Simulation summary

MACE-MPA-0 (machine-learned potential) run on SrGaGeH in P3m1, #156 finished: B0 = 45 GPa